With r2SCAN on HSE06 geometries, we obtain for boron substituting for magnesium paired with sodium substituting for magnesium ($\mathrm{B_{Mg}}$–$\mathrm{Na_{Mg}}$) in rock-salt magnesia (charge +1, spin 1/2, about C1 symmetry, nucleus: O with 5 Mg at 2.02 to 2.06 Å, 3.14 Å from the atom with the most spin) a ¹⁷O quadrupolar coupling constant C$_{Q}$ of 0.76 MHz and a spin-up minus spin-down electron count in the atom's Voronoi cell of 0.043 electrons.

Calculations on potassium substituting for gallium ($\mathrm{K_{Ga}}$) in monoclinic gallia (charge +2, spin 2, on the Ga site with 4 O at a mean 1.84 Å, about C1 symmetry, nucleus: O with 2 Ga at 1.85 to 1.87 Å and 1 K at 2.29 Å, 3.77 Å from the atom with the most spin) with DD-PBE0 on HSE06 geometries (remark: a lower, rearranged state exists; the ground state is unsure; the sign means little, as η is near 1) yield a ¹⁷O quadrupolar coupling constant C$_{Q}$ of 10.3 MHz.